DFT results

MACE-MPA-0 (machine-learned potential) predicts that rhombohedral CoNi₃ intermetallic (R3̄m) (+2.4% biaxial strain in the (0001) plane) has a cell volume per atom of 11 Å³/atom.

HSE12 gives δ-AuSn (-1% uniaxial strain along [0001]) a calculated energy band gap of 0.0 eV. In experiments on unstrained AuSn (B8_1, P63/mmc), the band gap is 0 eV (a metal, no gap).